Computed values

## ScGa2AlN4 in P3m1, neutral Ga-on-Sc antisite, 32-atom cell
DFT-PBE results
mean outward displacement of first-shell atoms from the defect site: -0.080 Å
greatest distance moved by any host atom: 0.095 Å

## sulvanite-type Cu₃Se₄V, neutral vanadium vacancy defect (Va_V), 32 atoms per supercell
DFT-r2SCAN results
mean outward displacement of first-shell atoms from the defect site: -0.038 Å
greatest distance moved by any host atom: 0.103 Å

## monoclinic Se₇TeW₄ in Pm, neutral Se vacancy defect (VSe) (site 7 of 7), 24 atoms per supercell
PBE+D3(BJ) results
mean outward displacement of first-shell atoms from the defect site: -0.081 Å
greatest distance moved by any host atom: 0.138 Å

## stannite Cu₂GeHgS₄, neutral Ge-on-Hg antisite (GeHg), 32-atom simulation cell, +1.5% equibiaxial strain parallel to (001)
DFT-PBEsol results
mean outward displacement of first-shell atoms from the defect site: 0.027 Å
greatest distance moved by any host atom: 0.027 Å

## pyrochlore La2Ti2O7 in Fd-3m, neutral Ti vacancy, 44-atom cell
DFT-r2SCAN results
mean outward displacement of first-shell atoms from the defect site: 0.264 Å
greatest distance moved by any host atom: 0.323 Å

## cubic Ge₃N₄ in I-43d, neutral N vacancy defect (VN), 28 atoms per supercell
DFT-PBEsol results
mean outward displacement of first-shell atoms from the defect site: -0.093 Å
greatest distance moved by any host atom: 0.128 Å

## In2Ga3N5 in R3m, neutral N vacancy (site 5 of 5), 30-atom cell
DFT-PBEsol results
mean outward displacement of first-shell atoms from the defect site: 0.020 Å
greatest distance moved by any host atom: 0.129 Å

## hexagonal Be₂BrN₂Y in P-6m2, neutral Y vacancy defect (VY), 24 atoms per supercell
DFT-r2SCAN results
mean outward displacement of first-shell atoms from the defect site: 0.055 Å
greatest distance moved by any host atom: 0.323 Å

## orthorhombic CsO₂Rb in Imm2, neutral Rb vacancy defect (VRb), 32 atoms per supercell
DFT-PBEsol results
mean outward displacement of first-shell atoms from the defect site: 0.279 Å
greatest distance moved by any host atom: 0.348 Å

## monoclinic CN₂NbW₂ in C2, neutral W vacancy defect (VW), 24 atoms per supercell
DFT-PBEsol results
mean outward displacement of first-shell atoms from the defect site: 0.111 Å
greatest distance moved by any host atom: 0.138 Å

## ScAlB2N4 in Pm, neutral Al vacancy, 32-atom cell
DFT-PBEsol results
mean outward displacement of first-shell atoms from the defect site: 0.234 Å
greatest distance moved by any host atom: 0.414 Å

## SnGe4Te5 in Cm, neutral Ge-on-Te antisite (site 4 of 5), 30-atom cell
DFT-PBEsol results
mean outward displacement of first-shell atoms from the defect site: -0.253 Å
greatest distance moved by any host atom: 0.317 Å

## half-Heusler MgPtSb, neutral Mg vacancy defect (VMg), 24 atoms per supercell
DFT-PBE results
mean outward displacement of first-shell atoms from the defect site: 0.055 Å
greatest distance moved by any host atom: 0.055 Å

## orthorhombic Mo₃S₈W in Imm2, neutral S vacancy defect (VS) (site 3 of 4), 24 atoms per supercell
r²SCAN+D3(BJ) results
mean outward displacement of first-shell atoms from the defect site: -0.031 Å
greatest distance moved by any host atom: 0.040 Å

## rhombohedral Al₂GaInS₆ in R3, neutral Al vacancy defect (VAl) (site 2 of 2), 30 atoms per supercell
DFT (LDA) results
mean outward displacement of first-shell atoms from the defect site: 0.035 Å
greatest distance moved by any host atom: 0.292 Å

## rhombohedral GeSi₇ in R3, neutral Si-on-Ge antisite (SiGe), 32 atoms per supercell
DFT-PBE results
mean outward displacement of first-shell atoms from the defect site: -0.053 Å
greatest distance moved by any host atom: 0.060 Å

## rhombohedral GeMg₂O₆Si in R3, neutral O vacancy defect (VO) (site 2 of 2), 40 atoms per supercell
DFT-PBE results
mean outward displacement of first-shell atoms from the defect site: -0.004 Å
greatest distance moved by any host atom: 0.415 Å

## monoclinic GeO₈SiSn₂ in C2/m, neutral O vacancy defect (VO) (next to 1 Ge, 1 Si and 1 Sn), 36 atoms per supercell
DFT-PBE results
mean outward displacement of first-shell atoms from the defect site: -0.112 Å
greatest distance moved by any host atom: 0.823 Å

## wurtzite GaN, neutral N vacancy defect (VN), 36 atoms per supercell
DFT-PBE results
mean outward displacement of first-shell atoms from the defect site: -0.048 Å
greatest distance moved by any host atom: 0.051 Å

## rhombohedral Ca₂O₈Pt₃ in R-3m, neutral O vacancy defect (VO) (3-fold site), 26 atoms per supercell
DFT (LDA) results
mean outward displacement of first-shell atoms from the defect site: -0.067 Å
greatest distance moved by any host atom: 0.070 Å

## monoclinic Ge₇Sn₅ in C2, neutral Ge-on-Sn antisite (GeSn) (site 2 of 3), 24 atoms per supercell
DFT-r2SCAN results
mean outward displacement of first-shell atoms from the defect site: -0.118 Å
greatest distance moved by any host atom: 0.202 Å

## trigonal AsGa₃PSb in P3m1, neutral Sb vacancy defect (VSb), 24 atoms per supercell
DFT-PBEsol results
mean outward displacement of first-shell atoms from the defect site: -0.284 Å
greatest distance moved by any host atom: 0.504 Å

## orthorhombic MoP₃TaW in Amm2, neutral P vacancy defect (VP) (next to 2 Mo and 4 Ta), 30 atoms per supercell
DFT-PBEsol results
mean outward displacement of first-shell atoms from the defect site: -0.003 Å
greatest distance moved by any host atom: 0.072 Å

## rhombohedral Al₂GaO₆Sc in R3, neutral O vacancy defect (VO) (site 2 of 2), 40 atoms per supercell
DFT-r2SCAN results
mean outward displacement of first-shell atoms from the defect site: -0.044 Å
greatest distance moved by any host atom: 0.458 Å